Within r2SCAN (Freysoldt), vacant four-coordinate lattice site next to Mg in HfO2 at a chemical potential offset Δμ(O) = −3 eV is found to have a depth of the first electron of 1.45 eV and a relaxation energy of the first electron of 1.10 eV.